Computed values

Calculations on the transition state of the gas-phase protolysis Co(EtCp)2 + CH3OH → Co(CH3O)(EtCp) + EtCpH (quartet path; EtCpH: 1-ethylcyclopentadiene) with ωB97X-D3(BJ) yield a r(Co–C) for the bond being broken of 2.31 Å, a Co-C Mayer bond order (breaking bond) of 0.74, a r(H–O) for the bond being broken of 1.32 Å, a H-O Mayer bond order (breaking bond) of 0.30, a Co-O distance (forming bond) of 1.92 Å and a Co–O Mayer bond order (forming bond) of 0.52.